(0001) surface of β-Si$_{3}$N$_{4}$ covered with 6.0 F/nm² and 6.0 NH/nm², ligand transfer F* + SiCl3(CH3) → Cl* + SiFCl2(CH3), which hands Cl to a top Si atom (originally bonded to 3 N and 1 F), A = 1.50 nm² per surface cell by transition-state theory on RPBE//r2SCAN+rVV10 (remark: r2SCAN+rVV10 missed its lab check on barriers) -> log10 of the rate of crossing the barrier in s⁻¹ (from the gas at 1 Torr, per free site, 150 °C) -38.1, log10 of the rate of crossing the barrier in s⁻¹ (from the gas at 1 Torr, per free site, 250 °C) -30.8, log10 of the rate of crossing the barrier in s⁻¹ (from the gas at 1 Torr, per free site, 350 °C) -25.8
Ge-I, B–vacancy pair, overall spin moment 0 μB when the defect charge is -1, 1 μB when it is -2 by HSE06 (remark: the spin is unsure; the pair isn't bound at some charges; depends on the cell's size; such values missed their lab check) -> relaxation energy (charge -1, from the geometry of charge -2) 0.06 eV, Huang Rhys factor (charge -1, from the geometry of charge -2) 6.5, effective phonon energy (charge -1, along the -1/-2 configuration coordinate) 9 meV, relaxation energy (charge -2, from the geometry of charge -1) 0.09 eV, Huang Rhys factor (charge -2, from the geometry of charge -1) 10, effective phonon energy (charge -2, along the -1/-2 configuration coordinate) 9 meV
c-In$_{2}$O$_{3}$, Mg substituting for In paired with N substituting for O, charge +2, spin 1, on the In site with 6 O at a mean 2.19 Å, about C1 symmetry, nucleus: O with 4 In at 2.16 to 2.23 Å, 2.84 Å from the atom with the most spin by PBEsol on HSE06 geometries -> isotropic ¹⁷O hyperfine coupling a -4.30 MHz, axial ¹⁷O hyperfine coupling b (A∥ = a + 2b) -2.16 MHz, quadrupole coupling eQVzz/h of ¹⁷O -1.02 MHz, net spin on the atom (in its Voronoi cell) 0.040 electrons
oxygen adatom on the (100) surface of rhodium by r2SCAN+rVV10//rev-vdW-DF2 (remark: the same calculation in rev-vdW-DF2 missed its lab check) -> formation energy (against H2O(g) and H2(g)) 0.17 eV
monoclinic ZrO$_{2}$, Ge substituting for Zr paired with Mg substituting for Zr, charge -1, spin 1/2, about C1 symmetry, nucleus: O with 1 Ge at 1.85 Å and 1 Zr at 2.16 Å, with the most spin by HSE06 (remark: this charge is never the stable one) -> net p spin on the atom (in its PAW sphere) 0.501 electrons
TaN (space group P-62m), C trapped at a vacancy of Ta, the lowest of the inequivalent Ta sites, C next to 1 N, host N displaced off the lattice sites by r²SCAN (remark: rough, from a coarse k-mesh) -> relaxation volume -0.8 Å³
zinc-blende GaAs, Pt substituting for Ga, charge 0, spin 3/2, about Td symmetry, nucleus: Ga with 4 As at 2.45 to 2.46 Å, 3.99 Å from the atom with the most spin, mean of 12 alike by DD-PBE0 on HSE06 geometries (remark: the ground state is unsure; the isotropic part lacks core polarization) -> isotropic ⁶⁹Ga hyperfine coupling a 19.9 MHz, axial ⁶⁹Ga hyperfine coupling b (A∥ = a + 2b) 2.16 MHz
bare alpha-Al$_{2}$O$_{3}$ (0001), surface Al atom (bonded to 3 O, and to F of the adsorbate; 0.3 Å above the adsorbate-free surface's top heavy atom; Al-O 1.68 to 1.78 Å, Al-adsorbate F 1.89 Å) beside intact adsorbed SF4, adsorbate coverage of 0.73 per nm² by HSE06 ΔSCF on r2SCAN+rVV10 geometries (remark: its lab check passed, but had no case like this; partly dissociated, with a bond stretched by over 18%; its calibration, in a metal, may not carry over; at best metastable, as a reacted form is lower) -> core-level Al 2p3/2 binding energy (from the vacuum level of the adsorbate-free surface, calibrated to one measured line) 79.42 eV